Calculations on the reaction MoOF4 → MoOF3* + F* on clean Co(0001) (cell footprint 0.84 nm², gas pressure set to 10 Pa) with transition-state theory on r2SCAN+rVV10 (remark: this method missed its lab check on sticking probabilities; no saddle was found; the adsorbed molecule has a nearly broken bond; the product can fall back, so it assumes a further step that takes 1 s) yield a log10 of the net rate per site in s⁻¹, ignoring competing reactions (150 °C) of 4.3, a log10 of the net rate per site in s⁻¹, ignoring competing reactions (250 °C) of 4.2, a log10 of the net rate per site in s⁻¹, ignoring competing reactions (350 °C) of 4.0 and a log10 of the net rate per site in s⁻¹, ignoring competing reactions (450 °C) of 2.1.

With ωB97M-V//r2SCAN+rVV10, we obtain for the reaction C4H9S* + H* → BuSH at a full inhibitor layer of butanethiol (bound by BuSH + OH* → C4H9S* + H2O; 3.0 per nm²) on hydroxylated m-ZrO2(-111) with 4.5 bridging OH/nm² (1.33 nm² supercell) (remark: r2SCAN+rVV10 missed its lab check on layers' densities and losses) an activation barrier of 1.10 eV, a reaction energy (to the adsorbed products) of 1.01 eV, a reaction energy (to the separated products) of 2.14 eV and a desorption energy of the gaseous product of 1.13 eV.

With RPBE//r2SCAN+rVV10, we obtain for the reaction NH2(surface) + HF(g) → F(surface) + NH3(g) on β-Si3N4(0001) with 6.0 NH2 and 6.0 NH per nm², after replacing 0.7 NH2 per nm² by F (1.50 nm² cell) (remark: not checked against measurements) a mean reaction energy (from zero up to this coverage) of -1.14 eV.

With scalar-relativistic CCSD(T), we obtain for the Zr + Ba system (two neutral atoms in free space) (lowest-lying state found, unrestricted orbitals) (remark: less sure, as one determinant describes the pair poorly; unlike r2SCAN's) a net number of unpaired spins (2.4 Å apart) of 0.00.

Calculations on LaPd2Sb2 (space group P4/nmm) (r2SCAN structure) with LAK + Boltzmann transport with a constant mean free path (remark: the same calculation in r2SCAN missed its lab check) yield an apparent carrier density from the size of the mean Hall coefficient at 295 K of 2.24 ×10²² cm⁻³ and a Hall mobility at 295 K per nm of mean free path of 1.31 cm²/(V s).

Calculations on gaseous IrBr3⁻ (doublet, anion of: iridium tribromide) with r2SCAN-D4//ωB97X-D3(BJ) (remark: a ground state's spin is unsure) yield an electronic energy of the quartet relative to the doublet of 0.02 eV.

Calculations on the reaction [C4H9O3P]H* + MoCl5 → [C4H9O3P]MoCl4* + HCl at a full inhibitor layer of butylphosphonic acid (bound by BuPO3H2 → PC4H10O3* + ½ H2; 5.9 per nm²) on clean Mo(110) (1.54 nm² supercell) with r2SCAN+rVV10 (remark: not checked against measurements; from a constrained structure, not a true saddle; the adsorbed precursor is ionized, so this holds only at about one per cell) yield an activation barrier (from the adsorbed state) of 5.02 eV.

Calculations on K_Ga in gallium arsenide (relaxed off-site K configuration, -2 charge state) with r2SCAN meta-GGA yield a displacement of K from the lattice site of 0.87 Å.

With r2SCAN meta-GGA, we obtain for Na migration by the interstitial mechanism in BN (space group F-43m) (path: the lowest for long-range travel, charge +1) (remark: not checked against measurements) a migration barrier at a hydrostatic volume change of -1.5% of 1.936 eV, a migration barrier at a hydrostatic volume change of +1.5% of 1.679 eV, a migration barrier at -2% biaxial strain in the (001) plane in the most favourable orientation of 1.963 eV, a migration barrier at +2% biaxial strain in the (001) plane in the most favourable orientation of 1.470 eV, a migration barrier at -1% strain under uniaxial stress along [110] in the most favourable orientation of 1.712 eV and a migration barrier at +1% strain under uniaxial stress along [110] in the most favourable orientation of 1.541 eV.

Calculations on an O atom (neighbours Zn at 1.96 Å (which has 4 O), In at 2.03 Å (5 O), In at 2.13 Å (5 O); 2.53 Å from the defect) at an O vacancy (charge +2; the missing O was bonded to 4 In; nearest metals In at 2.1 Å, In at 2.3 Å, In at 2.6 Å, In at 2.7 Å and Zn at 3.0 Å) in non-crystalline In-Zn oxide of metal composition In:Zn = 1:1 with r2SCAN with a full core hole (remark: such values missed their lab check; a learned potential made the glass; includes a lasting rearrangement of the glass) yield a shift of the onset of the O K-edge absorption (relative to the same atom without the defect) of -0.78 eV and a shift of the centroid of the O K-edge absorption (relative to the same atom without the defect) of -0.11 eV.

With PBE0-D3(BJ)//ωB97X-D3(BJ), we obtain for the gas-phase dissociative ionization e⁻ + GeH2(SiH3) → GeH(SiH3)⁺ (rearranged) + H + 2 e⁻ (remark: not checked against measurements) a thermochemical threshold energy at 0 K of 10.51 eV.

With PBEsol (partly with r2SCAN force constants) + T-matrix and Boltzmann transport, we obtain for Sn_Ga in gallium phosphide (N_defect = 1e20 cm^-3, charge state +1, free-carrier scattering omitted) (remark: the same calculation in r2SCAN missed its lab check on dopants that give free carriers; the defect's scattering is probably a little low) a reduction of the lattice thermal conductivity at 300 K of 44 % and an added thermal resistivity at 300 K of 8.1 m K/kW.

Calculations on an unsupported 5-cation-layer (111) slab cleaved from ferroelectric o-Hf0.5Zr0.5O2 (Pca21) (c-axis polarization, plane-by-plane Hf/Zr alternation, top and bottom each with 4 NH in place of O per 45 Å² cell) with r2SCAN+rVV10 (remark: not checked against measurements; includes the effect of the field from its faces' net charge) yield an excess energy per surface area (mean of both faces, relative to the crystal and free NH3 and H2O at 0 K) of 3.284 J/m², an energy relative to the bulk monoclinic (P21/c) phase and free NH3 and H2O at 0 K of 969.1 meV per cation and an energy change from the bare film (per O replaced by NH, taking up NH3 and giving off H2O, negative if favorable) of 1.149 eV.

Calculations on an I atom (in H2ISi; bonded to Si, and to 3 Cu of the surface) of reacted SiH2I2 (split into H2ISi (on Cu) and I (on Cu)) on clean Cu(111) (θ = 1.14 nm⁻²) with r2SCAN ΔSCF on r2SCAN+rVV10 geometries (remark: its lab check passed, but had no case like this; other products may be lower) yield a core-level I 3d5/2 binding energy (from the Fermi level, calibrated to one measured line) of 619.81 eV.

Calculations on tantalum (space group Im-3m) (tensile axis ∥ [111], all other σij = 0) with RPBE (remark: not checked against measurements; in r2SCAN an instability sets in before the peak) yield an engineering tensile strain at the peak stress of 35 %.

Calculations on the gas-phase ligand exchange MoF6 + Al(CH3)3 → Mo(CH3)F5 + Al(CH3)2F with PBE0-D3(BJ)//ωB97X-D3(BJ) (remark: not checked against measurements) yield a reaction enthalpy at 298 K of -72.8 kJ/mol.